Compound & Symmetry & Theory & Magnetic moment [μB per atom] \\
\hline
Cd12Zn4TeS15 & R3m & r²SCANh & 0.0 \\
ScOsGe & P-62m & r2SCAN & 0.0 \\